{"compound": "KCuH2", "space_group": "C2/m", "system": "neutral Cu vacancy, 32-atom cell", "method": "HSE06", "remark": "doubtful: a missing or small moment may come from starting with too little spin, or none", "calculated maximum bandgap in the neighbourhood of the Fermi energy [eV]": 1.958, "calculated energy gap between occupied and unoccupied states [eV]": 0.000, "total magnetic moment per cell [Bohr magnetons]": 0.000, "largest on-site spin moment [Bohr magnetons]": 0.000}